DFT results

Ta2Mo [P-3m1, No. 164] / DFT (PBEsol) / elastic stiffness c33: 285.1 GPa / elastic stiffness c44: 83.63 GPa / ν (Hill average): 0.368 / speed of sound (longitudinal, polycrystalline): 4.594 km/s / transverse sound velocity vt of the polycrystalline aggregate: 2.099 km/s / Debye temperature ΘD from the average sound velocity: 274.9 K
TiTaN2 [Imm2, No. 44] / DFT (r2SCAN) / density ρ: 10.39 g/cc / average nearest-neighbor distance: 2.161 Å / unit cell dimension a: 2.915 Å / b-axis lattice constant: 11.14 Å / unit-cell edge length c: 5.053 Å / Ti-site bond length averaged over the 6 nearest neighbours: 2.187 Å
2H-cuprous aluminate, (0001)-plane biaxial strain: +2.4%, cell clamped out of plane / GW (G₀W₀@PBE) / calculated Eg: 3.07 eV
Li5SbO5 [C2/m, No. 12], under uniaxial strain of -3% in the [001] direction / DFT (PBEsol) / lowest zone-centre optic mode frequency (negative when imaginary): 185.9 1/cm / direction-averaged optical dielectric constant: 3.286 / orientationally averaged refractive index in the long-wavelength limit: 1.813
NaNbSeS [P-6m2] / DFT-LDA / V/N: 18.1 Å3/atom
In2Ba [P4/nmm, No. 129], under uniaxial strain of -3% in the [110] direction / DFT (r2SCAN) (remark: doubtful) / strain energy: 6.389 meV/atom
KFeSe2 [C2/c] / DFT (r2SCAN) / calculated minimum direct energy gap: 1.258 eV
Mg2CaSb2 [P-3m1, No. 164], (0001) biaxial strain, ε = +1.5% / DFT-LDA / strain energy: 3.933 meV/atom / average of the two in-plane principal stresses (tension taken as positive): 1.509 GPa